Calculations on an additional iridium atom in the amorphous SiO2 matrix (net charge 0, mean of per-cell minimum-energy sites) with r²SCAN (remark: a learned potential made the glass) yield an atoms-in-molecules (AIM) charge on Ir of -0.13 e and a total spin moment M_tot of 1 μ_B. Calculations on Zr incorporated on the Si sublattice next to N incorporated on the O sublattice in alpha-quartz silicon(IV) oxide (P3221) (charge +2, C1 symmetry, local vibrational mode: the only one, mainly a stretch of O-N) with RPBE at r2SCAN's lattice (remark: its lab check passed, but had no case like this; may lie within the host's longitudinal optical band) yield a harmonic vibrational frequency of 1231 cm^-1. With r²SCAN, we obtain for an O atom (bonded to 3 In at 2.08 to 2.12 Å) in a-InGaZnO (In:Ga:Zn = 10:1:1) (quenched structure 2, no defects) (remark: such values missed their lab check; a learned potential made the glass) a ¹⁷O quadrupolar coupling constant C_Q of 5.00 MHz and an EFG asymmetry parameter η of 0.59. Calculations on loss of Br⁺ from gas-phase SiFClBrI⁺ leaving neutral SiFClI with ωB97M-V//ωB97X-D3(BJ) (remark: not checked against measurements) yield a 0 K dissociation energy of 5.67 eV. Calculations on gaseous GaCl2 (name: gallium dichloride) with ωB97M-V without VV10//ωB97X-D3(BJ) yield a total dipole moment of 1.88 D. With r2SCAN+rVV10, we obtain for C dopant on the O site at the 180° (010) domain wall in orthorhombic Pca2_1 Hf0.5Zr0.5O2 (with the tetragonal pattern reversed and the polar layers in register, which is locally Pbca, cations ordered in planes that alternate along c, charge -2, defect at (0.25, 0.75, 0.25) of the non-polar parent's cell, 3-fold O site, one defect per 53 Å² of wall) (remark: not checked against measurements; uncorrected for its images' field, which can attract the wall) a defect binding energy at the domain wall, where positive values favour binding of 0.005 eV and an absolute energy difference between the two domains of 0.001 eV. Calculations on Sn incorporated on the P sublattice in In4AsP3 (P-43m) (ordered compound, μi set to the pure elements) with HSE06 (remark: not checked against measurements) yield an E_form (EF at midgap) of 2.05 eV, an equilibrium charge state for a mid-gap Fermi level of -1 e, a ΔEf(q = +1) with the Fermi energy at the VBM of 1.96 eV, a ΔEf(q = 0) with the Fermi energy at the VBM of 2.15 eV and a ΔEf(q = -1) with the Fermi energy at the VBM of 2.62 eV. With optB88-vdW//rev-vdW-DF2, we obtain for the surface reaction SiH3I_ads → SiH2I_ads + H_ads on CoSi(100), Co/Si termination (remark: not checked against measurements) a ΔE of reaction with adsorbates at infinite separation of -0.10 eV. With r2SCAN+rVV10//rev-vdW-DF2, we obtain for cyclo[CH(SiI)CHCHCHCH]* -> (Cp)* + SiI* on Si-terminated Mo3Si(110) (remark: the same calculation in rev-vdW-DF2 missed its lab check; the barrier may be far too high, as the path may not begin at the reactant's lowest pose; no saddle was found on the path) a barrier along the proposed path, relative to the adsorbed reactant of 0.64 eV. Calculations on H at an interstitial site next to P incorporated on the Si sublattice in 4H-carborundum (P63mc) (4H polytype, charge 0, Cs symmetry, local vibrational mode: the 2nd highest of 5) with r²SCAN yield a harmonic vibrational frequency of 1496 cm^-1 and a wavenumber ν̃ in the harmonic approximation for ²H on the defect's H site of 1096 cm^-1. Calculations on an F atom (bonded to Si of the surface; one of 2 alike) of reacted F2 (split into 2 × F (on Si)) on H-terminated Si(111) (one H per top-layer Si atom) (coverage = 0.87/nm2) with r2SCAN on r2SCAN+rVV10 geometries (remark: other products may be lower) yield a F Bader charge (ground state) of -0.85 e, a q_Bader(F) with the core hole (hole charge included) of -0.05 e, a screening electrons gained by the adsorbate with the core hole (Bader count, which overstates charge transfer) of 0.18 and an initial-state F 1s CLS range over like atoms (max − min) of 0.21 eV. With scalar-relativistic r2SCAN, we obtain for a two-atom system of uncharged Mg and Se in free space (different orbitals for different spins, lowest state found) a twice the total spin projection (2S_z) at 0.5 Å of 0.00, a twice the total spin projection (2S_z) at 0.6 Å of 0.00, a twice the total spin projection (2S_z) at 0.7 Å of 0.00, a twice the total spin projection (2S_z) at 0.8 Å of 0.00, a twice the total spin projection (2S_z) at 0.9 Å of 0.00 and a twice the total spin projection (2S_z) at 1 Å of 0.00. Calculations on the 32 In atoms in amorphous In-Ga-Zn oxide (In:Ga:Zn = 4:2:3) (defect-free, quenched sample 1) with HSE06 on r2SCAN geometries (remark: such values missed their lab check, which had only other elements; a learned potential made the glass) yield a ¹¹⁵In C_Q magnitude averaged over all sites of 205 MHz, an average absolute nuclear quadrupole coupling constant (C_Q) of ¹¹⁵In for the 14 sites with 5-fold oxygen coordination of 207 MHz and an average absolute nuclear quadrupole coupling constant (C_Q) of ¹¹⁵In for the 17 sites with 6-fold oxygen coordination of 192 MHz. With r2SCAN + Boltzmann transport with a constant mean free path, we obtain for Li2BaMg2Ge2 (R-3m) (relaxed using the r2SCAN functional) (remark: this method missed its lab check; its Fermi surface is small, so slight doping could change this greatly; the bands' parts of the mean Hall coefficient nearly cancel, so unequal scattering could change even its sign) an ordinary RH (B ∥ a, B → 0, 295 K) of -159 ×10⁻¹⁰ m³/C, a RH (ordinary, B → 0, B ∥ c, T = 295 K, negative if electron-like) of 138 ×10⁻¹⁰ m³/C and an ordinary Hall coefficient R0 in the weak-field limit at 295 K, averaged over directions (negative for electron-like carriers) of -60.2 ×10⁻¹⁰ m³/C. Calculations on cleavage on the (100) plane of Cu (Fm-3m) with r²SCAN (remark: this method missed its lab check; leaves out plastic flow and lattice trapping) yield a minimum Griffith mode-I fracture toughness over crack-front directions of 0.73 MPa m^0.5 and a highest mode-I Griffith critical stress intensity KG among all crack-front directions of 0.78 MPa m^0.5. With CCSD(T)-corrected RPA+rSE//r2SCAN+rVV10, we obtain for acetic acid adsorbed on β-Si3N4(0001) with 6.0 NH2 and 6.0 NH per nm² (coverage 0.67 per nm², intact) (remark: not checked against measurements) a ΔE_ads (negative means binding) of -0.63 eV. Calculations on the intermediate in the aqueous cleavage of the Si-N bond of Si(OH)3-N(CH3)2 (a cluster model of SiCN) by HF with H3O⁺ (3 further explicit waters, etchant at 1 mol/L, its parts already together, associative path; at this point: adduct) with B3LYP-D4/C-PCM yield a Si–N(leaving group) distance of 1.985 Å, an internuclear separation R(Si–F) of the new bond of 1.709 Å and a bond angle between the newly attached and departing groups of 179 degrees. Calculations on the Pt(001)/P4mm-PbTiO3(001)/Pt(001) junction in short circuit (17 cation planes thick, ending in TiO2, fcc Pt strained to fit the film, abrupt single-domain model, with Hf in place of all the outermost cations at its top interface) with r2SCAN+rVV10 (remark: not checked against measurements) yield a Δ[(φn,top + φn,bottom)/2] between polarization states (up − down) of 0.86 eV, an energy difference between polarization states (up minus down) of -0.98 J/m^2 and a top-electrode voltage needed to cancel the built-in energy bias between the two polarities, to first order of 0.51 V. With optB88-vdW//rev-vdW-DF2, we obtain for the reaction Ru(C6H6)(chd)* → Ru(cyclo[CH2CHCHCHCHCH])(C6H6)* + H* on Ru(0001) (chd: 1,3-cyclohexadiene) (remark: this method puts whole depositions too far uphill) a ΔE of reaction with adsorbates at infinite separation of -2.32 eV. With r2SCAN+rVV10, we obtain for Ba-doped, O-deficient tetragonal ZrO2 (P42/nmc) with Ba on 6.25% of cation sites and compensating vacancies on 3.12% of O sites (polar-phase (001) in-plane lattice, ε∥ = 0%, this phase in its lowest-energy epitaxial orientation, single quasirandom Zr30Ba2O62 supercell) (remark: the tetragonal cell is distorted, and is tetragonal only on average) an effective coordination number (ECN) of Ba of 8.0, an average first-shell bond length of Ba of 2.642 Å, an effective coordination number (ECN) of Zr of 6.6, an average first-shell bond length of Zr of 2.157 Å, an effective coordination number (ECN) of O of 3.3 and an average first-shell bond length of O of 2.162 Å. Calculations on the wet-etch step in which H3PO4 and H3O⁺ in water jointly break the Si-O bond of the SiO2 cluster model Si(OH)2F-OSiH3 (3 more waters included explicitly, 1 mol dm⁻³ etchant with its components already associated, proceeds associatively) with r2SCAN-D4/SMD//B3LYP-D4 (remark: this method missed its lab check; the change with temperature is unreliable) yield a log10 of the Eyring rate constant per bond (s⁻¹) at 80 °C and 1 M preassociated etchant of 2.7 and a log10 of the Eyring rate constant per bond (s⁻¹) at 160 °C and 1 M preassociated etchant of 2.6. Calculations on an O atom (bonded to 1 In, 1 Ga and 1 Zn; 3.64 Å from the defect) at an O vacancy (charge 0; the missing O was bonded to 3 In; nearest metals In at 1.8 Å, In at 2.3 Å, In at 2.3 Å, Ga at 3.6 Å and Zn at 3.6 Å) in a-InGaZnO4 at a low density of 5.53 g/cm³ with r²SCAN (remark: not checked against measurements; a learned potential made the glass; with the core hole its sign may differ) yield a ΔEB(O 1s, initial state) with respect to the pristine-film O average of 0.02 eV and a change in the atom's initial-state O 1s binding energy on introducing the defect of 0.00 eV. Calculations on gaseous InMe2(O2CH)⁺ (doublet, cation of: (formato)dimethylindium) with ωB97X-D3(BJ) yield a maximum Hirshfeld spin on an individual methyl ligand of 0.75 and a Hirshfeld spin population on the formato ligand of 0.02. Calculations on bulk Ge (Fd-3m) containing Sn_Ge defects at a site fraction of 0.781% (3.4×10²⁰ cm⁻³) (periodic dopants in charge state q = 0, undoped lattice parameters from r2SCAN, w/o SOC, CB edge taken as Ec(L)) with HSE06 on r2SCAN geometries (remark: not checked against measurements; the band edge that is followed isn't the host's outermost in this method) yield a computed undoped band-gap energy Eg0 of 0.736 eV. Calculations on a free-standing rutile (P42/mnm) TiO2(100) slab with 6 cation layers (-2% equibiaxial strain, adsorbate-free) with r2SCAN on r2SCAN+rVV10 geometries (remark: not checked against measurements; these methods wrongly put other TiO2 phases below rutile) yield an energy relative to the bulk rutile (P42/mnm) phase without strain of 286.5 meV per cation and an energy of the equally strained crystal that it was cut from relative to the bulk rutile (P42/mnm) phase without strain of 29.4 meV per cation. Calculations on the EI fragmentation Ti(OH)4 + e⁻ → [OH]⁺ + Ti(OH)3 + 2e⁻ (gas phase) with ωB97M-V//ωB97X-D3(BJ) (remark: not checked against measurements) yield a thermochemical threshold at 0 K of 17.32 eV. Calculations on the gas-phase dissociative ionization e⁻ + GaMe2(CH2Ph) → GaMe(CH2Ph) + CH3⁺ + 2 e⁻ with r2SCAN-D4//ωB97X-D3(BJ) (remark: not checked against measurements) yield a thermochemical threshold at 0 K of 13.08 eV. With HSE06, we obtain for F at an interstitial site next to Al incorporated on the Hf sublattice in monoclinic hafnium(IV) oxide (charge -1, spin 1/2, about C1 symmetry, nucleus: Al with 5 O at 1.83 to 2.13 Å, part of the defect, 3.58 Å from the atom with the most spin) (remark: this charge is never the stable one) a quadrupole coupling constant CQ(²⁷Al) of 7.03 MHz, an EFG asymmetry parameter η of 0.34 and an atomic spin population (Voronoi partitioning) of 0.000 electrons. With RPBE on rescaled rev-vdW-DF2 geometries, we obtain for Si in place of one Al atom 2.1 Å below the Al/Ni-terminated NiAl(110) surface (remark: the same calculation in rev-vdW-DF2 missed its lab check on pure metals) a substitutional energy of Si at the Al site (μ_Si and μ_Al from the pure solids) of 0.24 eV and a segregation energy relative to the equivalent site 4.2 Å below the surface (negative if this site is favored) of -0.15 eV. Calculations on a Si atom (bonded to 2 O at 1.59 to 1.62 Å and 2 N at 1.77 Å; 1.6 Å into the amorphous SiO2 from the interface at the Si face (0001) of 4H-SiC) in a stack of nitrided 4H-SiC/SiO2 stack with (0001) and (000-1) interfaces with HSE06 ΔSCF (remark: atoms' shifts narrowly missed their lab check; one small model of the interface; the frozen core made Si's shifts 12% too large in test molecules; includes this model's interface dipole) yield a ΔEB(Si 2p) referenced to the average line position inside the 4H-SiC layer of 1.77 eV. Calculations on Ag migration by the interstitial mechanism in Ta4N5 (I4/m) with HSE06 on r2SCAN geometries (remark: not checked against measurements; a lower path may be missing; a hybrid on so coarse a k-mesh is unreliable in a metal) yield an energy barrier for migration parallel to [001] of 4.01 eV. With harmonic transition-state theory on rev-vdW-DF2, we obtain for the decomposition step of surface-bound cyclic CH(SiCl3)CHCHCHCH to cyclic CH(SiCl2)CHCHCHCH plus adsorbed Cl on Co/Si-terminated CoSi2(110) (remark: this method missed its lab check on barriers) a log10(kf/s⁻¹) at 200 °C of 3.5, a log10(kf/s⁻¹) at 300 °C of 5.0, a log10(kf/s⁻¹) at 400 °C of 6.0, a lg(k_rev/s⁻¹) at 300 °C, site-normalised, unit coverages of -2.1 and a log10 of the reactive sticking coefficient at 300 °C of -1.4.